Computed values

[N12] RuCuAl6 (P2/m): electronic DOS in a window of about ±0.4 eV centered on the Fermi energy = 0.416 states/eV per atom
[DFT-HSE06] Ta6Mo2W3Co (Immm): electronic DOS in a window of about ±0.4 eV centered on the Fermi energy = 0.475 states/eV per atom, ΔE_mix vs. Immm Ta6Mo5Co and Immm Ta6W5Co = 11.78 meV/atom
[DFT-r2SCAN] ScZrIrAg (F-43m), V_Ir^{×}, supercell of 32 atoms: electronic DOS in a window of about ±0.4 eV centered on the Fermi energy = 0.739 states/eV per atom
[r2SCAN+rVV10] Ni4Ag3In3 (P-3m1), neutral Ag vacancy (11-fold site), 30-atom cell: electronic DOS in a window of about ±0.4 eV centered on the Fermi energy = 0.571 states/eV per atom
[DFT-PBEsol] Ti3SiCN (P-3m1), neutral N vacancy, 48-atom cell: electronic DOS in a window of about ±0.4 eV centered on the Fermi energy = 0.366 states/eV per atom
[DFT-HSE06] ZrTi2Nb3Ni9 (P1): electronic DOS in a window of about ±0.4 eV centered on the Fermi energy = 0.638 states/eV per atom
[r2SCAN+rVV10] Zr3SiO (Cmcm): electronic DOS in a window of about ±0.4 eV centered on the Fermi energy = 0.382 states/eV per atom
[AM05+U] Y3Pt2Au3 (P31m): electronic DOS in a window of about ±0.4 eV centered on the Fermi energy = 0.561 states/eV per atom